Calculated properties

MgAs2 [I4122] was studied in GW (G₀W₀@r2SCAN), where its theoretical least direct gap equals 1.72 eV, its quasiparticle weight at valence top equals 0.76, its quasiparticle weight at conduction bottom equals 0.79, its theoretical band gap with spin-orbit coupling equals 1.70 eV and its theoretical least direct gap with spin-orbit coupling equals 1.70 eV.
CaCr(PO4)2 [P-3] was studied in HSE, where its theoretical least direct gap equals 1.98 eV.